Calculations on HfO2 in the antipolar Pbca structure, dual-substituted on the cation sublattice with 6.25% Ba and 12.5% Nb (σ = 0, single SQS configuration, Hf26Nb4Ba2O64) with r2SCAN+rVV10 yield an ECN(Nb) of 6.2, an average bond distance of Nb to its bonded neighbors of 2.034 Å, an ECN(Hf) of 6.7, an average bond distance of Hf to its bonded neighbors of 2.137 Å, an ECN(Ba) of 6.9 and an average bond distance of Ba to its bonded neighbors of 2.507 Å. With r2SCAN+rVV10, we obtain for polar orthorhombic (Pca21) ZrO2 with Sr on 6.25% of the cation sites and Nb on 12.5% of the cation sites (stress-free, one quasi-random Zr26Nb4Sr2O64 cell, single domain, axis 1 the long one and 3 along the polarization as counted from fluorite) a clamped-ion contribution to the piezoelectric constant e33 of 0.62 C m⁻², an internal-strain contribution to the piezoelectric constant e33 of -2.08 C m⁻² and a clamped-ion elastic stiffness constant c33 of 422 GPa. With BEEF-vdW on rev-vdW-DF2 geometries, we obtain for an ordered monolayer of the sulfonic acid C8H18O3S (R-SO3H → RSO3* + H*, R = octyl, H* on a surface anion) on uncoated MgO(100) substrate (coverage 4.55 molecules nm⁻², 2 per surface cell) (remark: not checked against measurements) a monolayer formation energy per molecule from the uncoated substrate and the vapor (negative values favorable) of -2.10 eV. With r2SCAN+rVV10//rev-vdW-DF2, we obtain for (CH3)3CNH2 on acac-precovered Rh(111) (1.9 acac/nm²) (1.57 nm² cell, acac: acetylacetonate) (remark: the same calculation in rev-vdW-DF2 missed its lab check on clean surfaces; the slab's lower magnetic state isn't used) a ΔE_ads (negative for stable adsorption) of -1.58 eV. With r²SCAN, we obtain for Si_Ta at the (10-11) twin boundary of WC-type TaN (most favorable segregation site, 1 solute per 0.90 nm²) a closest Si-N separation at the solute atom of 1.81 Å, a q_Bader of the Si solute of 1.42 e, a local magnetic moment of the Si solute from Hirshfeld analysis of 0.00 Bohr magnetons and a Si solute Voronoi volume of 11.6 Å3. With rev-vdW-DF2, we obtain for the reaction SiH3Cl* → SiH3* + Cl* on Si-terminated Mo3Si(110) precovered with 7.4 Br per nm² (1.35 nm² cell) (remark: this method missed its lab check on clean surfaces' barriers; the layer rearranges into a higher form than its reference, and a lower one may exist) a forward barrier Ea,fwd, referenced to the adsorbed reactant of 1.22 eV and an apparent activation barrier, referenced to the gas-phase reactant of 0.96 eV. Calculations on O diffusion along the Σ27 (115)[1-10] symmetric tilt grain boundary in fcc Cu with r²SCAN (remark: this method missed its lab check) yield a Q ∥ [1-10] (incl. any defect formation) of 0.39 eV, a Q ∥ [55-2] (incl. any defect formation) of 1.27 eV, a change in diffusion activation energy from bulk to boundary (direction of lowest activation energy) of -0.21 eV and an Ea,gb(min) − Ea,bulk + ΔE_seg of -1.00 eV. With HSE06 on r2SCAN geometries, we obtain for a Ga atom (bonded to 5 O at 1.84 to 2.35 Å) in a-In–Ga–Zn–O with cation ratio In:Ga:Zn = 3:2:1 (pristine structure from quench run 4) (remark: such values missed their lab check; a learned potential made the glass) a ⁷¹Ga NMR quadrupolar coupling parameter C_Q of 23.7 MHz. Calculations on rutile-phase GeO2 (space group P42/mnm) with 4.17% of the Ge atoms replaced by Si (1.5×10²¹ cm⁻³) (periodic dopants in charge state q = 0, undoped lattice parameters from r2SCAN, w/o SOC) with HSE06 on r2SCAN geometries (remark: not checked against measurements) yield an EV(doped) − EV(undoped) with the host cores aligned of 0.032 eV, a retained spectral weight at the valence band maximum (VBM) of 99 %, a percentage contribution of silicon to the valence band maximum (VBM) of 0.0 %, a change in CBM energy due to doping, with the host atom cores as reference of 0.029 eV, a CBM spectral weight of 100 % and a fraction of the conduction band edge state on silicon of 1.1 %. With HSE06 on r2SCAN geometries, we obtain for an O atom (bonded to 1 Ga and 2 Zn; 3.77 Å from the defect) at an O vacancy holding one H (charge -1; as H on metal; the missing O was bonded to 4 Zn; nearest metals Zn at 1.8 Å, Zn at 1.8 Å, Zn at 2.0 Å, Zn at 2.2 Å and Ga at 3.1 Å) in amorphous Ga-Zn oxide (Ga:Zn = 1:2) (remark: such values missed their lab check; a learned potential made the glass; it may ionize in a larger cell; metals trap two of the electrons, and in HSE06 such forms are almost never as stable as charge +1) a ¹⁷O C_Q of 5.21 MHz. Calculations on Ag solute at the Σ7(321)[-111] STGB of fcc Ir (solute concentration at the boundary of 1 atom/0.83 nm²) with GGA-PBEsol (remark: the same calculation in r2SCAN missed its lab check) yield an energy change on moving the solute from a substitutional site in bulk Ir to the most stable segregation site of -0.40 eV. With rev-vdW-DF2, we obtain for an ordered monolayer of the phosphonic acid C6H7O3P (R-PO(OH)2 → RPO3* + H2, R = phenyl) on clean Ag(111) single-crystal surface (coverage 3.97 molecules nm⁻², 2 per surface cell) (remark: not checked against measurements) a monolayer formation energy per molecule from the uncoated substrate and the vapor (negative values favorable) of 0.00 eV, a monolayer formation energy per unit area from the uncoated surface and the gas (negative if favourable) of 0.0 eV/nm² and a work function of the bare surface of 4.80 eV. Calculations on HF/fluorinated anatase TiO2(001) at 4.7 HF per nm², with 4.7 terminal F per nm² (1.28 nm² surface cell) with rev-vdW-DF2//r2SCAN+rVV10 (remark: a rebuilt layer, which a real surface needn't reach) yield a shift of the vacuum level from the unmodified surface, relative to the potential deep in the slab of -0.63 eV. With PBEsol ΔSCF on r2SCAN+rVV10 geometries, we obtain for a Ta atom (bonded to 5 F, and to O of the surface) of intact adsorbed TaF5 on α-cristobalite SiO2(101) surface with 2.4 OSi(CH3)3 and 2.4 OH groups per nm² (at a coverage of 0.61/nm²) (remark: its lab check passed, but had no case like this; one of several forms of this termination; its calibration, in a metal, may not carry over; less sure, as electrons probably drifted into a level that the hole pulls down; less sure for a transition metal in a compound) an EB(Ta 4f7/2) (adsorbate-free surface E_vac = 0, calibrated to one experimental line) of 33.05 eV. With RPBE on rescaled r2SCAN geometries, we obtain for an extra H atom in amorphous Ti47N33O20 (in one cell, at the most stable site, with nearby atoms Ti 1.84, Ti 1.92, Ti 1.95, Ti 2.19 Å away, without zero-point energy) (remark: not checked against measurements; a learned potential made the glass) a solution energy per atom at the most stable site relative to H2 gas of -0.27 eV. With rev-vdW-DF2 on r2SCAN+rVV10 geometries, we obtain for one NO molecule in non-crystalline TiSi2O6 (at one cell's bottleneck, in a ring of 3 Ti, 4 Si and 7 O atoms, centred 1.97 Å from the nearest atom of the undisturbed glass, closest contact N to O 2.40 Å) (remark: not checked against measurements; a learned potential made the glass; the search can miss sites where the gas takes an electron or reacts) a bottleneck energy of the easiest permeation path through the glass, relative to the permeant in vacuum of 0.62 eV and a diffusion barrier (highest point on the lowest-barrier path through the glass, relative to the lowest-energy site) of 1.00 eV. With r2SCAN-D4/SMD//B3LYP-D4, we obtain for the wet-etch step in which aqueous HCl breaks the Sn-O bond of Sn(OH)3-OGa(OH)2(H2O) (cluster model of an IGZO- or ITO-type oxide of In, Ga, Zn or Sn) (3 additional explicit water molecules, 1 M preassociated etchant, incoming ligand binds to the metal first) (remark: this method missed its lab check; includes the metal's uptake of water; the metal may hold too few waters; forms with a further bridge, which can be much lower, were left out) a G(TS1) − G(separated reactants) for Sn–Cl formation at 25 °C of -57.5 kJ mol⁻¹, an intermediate free energy referenced to the free reactants (bond not yet broken, entering group other than water bonded to the metal, 25 °C) of -120.6 kJ mol⁻¹, a G_rel(TS2) at 25 °C (Sn–O bond rupture, isolated reactants = 0) of -69.6 kJ mol⁻¹ and a relative Gibbs energy of the post-reaction complex (25 °C, separated reactants as zero) of -101.6 kJ mol⁻¹. With GGA-PBEsol, we obtain for a 6-atom Zn cluster on bare RuAl(110) (unreacted with the surface) (remark: the same calculation in r2SCAN+rVV10 missed its lab check; a larger cell may hold a lower, longer shape) an E_upright/heaped − E_flat of 1.78 eV. Calculations on Mn diffusion along the coincidence interface of Cu(111) with two sheets of graphene (matched at 12:13 surface cells, rotated by 16.1°, graphene strained by -1.5% and -1.5%) with r2SCAN+rVV10 (remark: the same calculation in r2SCAN missed its lab check; an idealized interface) yield an energy of substitutional Mn above the most favourable Mn configuration there of 0.00 eV, a relative stability of the Mn_Cu–V_Cu pair (energy above the most stable Mn state there) of 0.92 eV and an energy of the Mn interstitial/interstitialcy relative to the lowest-energy Mn configuration there of 0.89 eV. With RPBE//rev-vdW-DF2, we obtain for Hf(NH)F3(ads) → HfF3(ads) + NH(ads) on mixed-terminated (Hf/N) HfN(100) (remark: this method puts whole depositions too far uphill) a reaction energy at infinite separation of the adsorbed species of 1.47 eV. Calculations on gaseous SiF(NHMe) (name: fluoro(methylamido)silicon) with binary-encounter-Bethe (BEB) theory on G0W0 levels//ωB97X-D3(BJ) (remark: not checked against measurements) yield a total EI cross section (70 eV) of 9.61 Å², a total EI cross section (100 eV) of 9.46 Å², a total EI cross section (200 eV) of 7.67 Å², a total EI cross section (500 eV) of 4.59 Å² and a total EI cross section (1000 eV) of 2.80 Å². With r²SCAN, we obtain for Mn on Ga's site next to S on N's site in wurtzite GaN (space group P63mc) (charge +1, Cs symmetry, atom: the defect's S, with 3 Ga and 1 Mn as neighbours) an Einstein frequency along the stiffest axis (all other atoms fixed) of 376 cm-1, a second-highest vibrational wavenumber from the single-atom partial Hessian (all other atoms frozen) of 368 cm-1 and an Einstein wavenumber along the softest principal axis (all other atoms fixed) of 345 cm-1. With HSE, we obtain for N on O's site with added F near the interface of amorphous HfO2 on amorphous In2O3 (2.3 Å into the amorphous In2O3 from interface 1) (remark: one site in one model) a total spin magnetisation in charge state +6 of 0.00 Bohr magnetons. Calculations on an O atom (bonded to 2 In and 1 Ga; 3.79 Å from the defect) at an O vacancy with one H 3.1 Å away (charge -1; as H on metal; the missing O was bonded to 1 Ga and 2 Zn; the metals nearest to the vacant site are Zn at 1.6 Å, Ga at 1.6 Å, Zn at 2.2 Å, Zn at 2.6 Å and In at 3.3 Å) in a-In–Ga–Zn–O with cation ratio In:Ga:Zn = 2:1:1 with r²SCAN (remark: such values missed their lab check; a learned potential made the glass; the structure isn't a minimum in HSE06; it may ionize in a larger cell; metals trap two of the electrons, and in HSE06 such forms are almost never as stable as charge +1) yield a ¹⁷O C_Q of 4.98 MHz and a ηQ of 0.69. With HISS, we obtain for a near-interface Si vacancy in SiO2/Si0.75Ge0.25(110) with the Si0.75Ge0.25 strained to match Si (at a depth of 8.5 Å in the Si0.75Ge0.25 from interface 2, with 1 Ge + 3 Si as nearest neighbors) (remark: one site in one model; shallow levels aren't counted; a nearby site is lower; a lower state of another sort isn't counted) a most stable defect charge state with the Fermi energy at the valence-band maximum of Si0.75Ge0.25 of 1 e and a favored charge state under n-type-limit conditions, EF = EC of Si0.75Ge0.25 of -1 e. Calculations on a Cl atom (in Cl4Ta; bonded to Ta, and to Ti of the surface; Cl-Ta 2.53 Å, Cl-surface Ti 2.90 Å) of reacted TaCl5 (split into Cl4Ta (on Si and Ti) and Cl (on Ti)) on clean C54-TiSi2(001) (at a coverage of 0.64/nm²) with r2SCAN ΔSCF on r2SCAN+rVV10 geometries (remark: not checked against measurements; the thin slab distorts; the surface is metastable, as it has a lower form; other products may be lower) yield a ΔEB(Cl 2p3/2) + Φ(adsorbate-free surface), relative to the average over 5 Cl bonded to Ta in gaseous TaCl5 of -3.38 eV, an initial-state part of the Cl 2p3/2 shift (relative to Cl bonded to Ta in gaseous TaCl5, a mean over 5 such atoms, after adding the adsorbate-free surface's work function) of -1.17 eV and a final-state (screening) part of the Cl 2p3/2 shift (relative to Cl bonded to Ta in gaseous TaCl5, a mean over 5 such atoms, after adding the adsorbate-free surface's work function) of -2.21 eV. With RPBE on r2SCAN geometries, we obtain for interstitially incorporated Bi in amorphous Ta50C25N25 (initially placed in the largest voids and relaxed, averaged over sites) (remark: the same calculation in r2SCAN missed its lab check; a learned potential made the glass; other atoms move most in some hops; an estimate, as the glass settled further at some sites; single hops understate the barrier to diffusion) a solution energy at the easiest hop's saddle against bulk Bi of 6.16 eV. Calculations on atomic Cl adsorbed on Al/Ni-terminated NiAl(110) precovered with 12.8 Al per nm² (0.94 nm² cell) with optB88-vdW//rev-vdW-DF2 (remark: the same calculation in rev-vdW-DF2 missed its lab check on clean surfaces; the surface itself rearranges) yield a ΔE_ads (negative for stable adsorption) of -3.88 eV and an adsorption energy difference from the bare surface (positive if weaker) of -0.60 eV. Calculations on Al(CH3)3Br* → Al(CH3)3* + Br* on the Al-terminated D0₂₃ ZrAl3(110) surface with r2SCAN+rVV10//rev-vdW-DF2 (remark: the same calculation in rev-vdW-DF2 missed its lab check; only an estimate, as no saddle converged) yield a forward barrier Ea,fwd, referenced to the adsorbed reactant of 0.10 eV. Calculations on N on Si's site with added H near the interface of SiO2 on Si(001) (model 2) (0.8 Å into the amorphous SiO2 from interface 1) with HISS (remark: one site in one model; one charge is only metastable; includes a wider rearrangement of the stack; its depth differs with its charge; the same calculation in HSE06 missed its lab check) yield a Fermi energy relative to the Si VBM at which charge states 0 and -1 are equally stable of 4.16 eV and a Fermi energy relative to the Si VBM at which charge states 0 and -2 are equally stable of 2.86 eV. With PBEsol on HSE06 geometries, we obtain for O-site N (N_O) in zirconium silicate (space group I4_1/amd) (spin-1 center in the +3 charge state, symmetry close to C1) (remark: this charge is never the stable one; a lower, rearranged state exists) a total spin population on the N atoms of 1.39 electrons, a total spin population on the O atoms of 0.55 electrons, a total spin population on the Si atoms of 0.03 electrons and a total spin population on the Zr atoms of 0.04 electrons. With binary-encounter-Bethe (BEB) theory on G0W0 levels//ωB97X-D3(BJ), we obtain for gaseous TiCl3(O2CH) (name: trichloro(formato)titanium) (remark: not checked against measurements) a rate coefficient for ionization by electron impact (Maxwell–Boltzmann distribution, k_BT_e = 2 eV) of 2.5e-16 m³/s, a rate coefficient for ionization by electron impact (Maxwell–Boltzmann distribution, k_BT_e = 3 eV) of 2.7e-15 m³/s, a rate coefficient for ionization by electron impact (Maxwell–Boltzmann distribution, k_BT_e = 5 eV) of 2e-14 m³/s and a rate coefficient for ionization by electron impact (Maxwell–Boltzmann distribution, k_BT_e = 10 eV) of 1.2e-13 m³/s.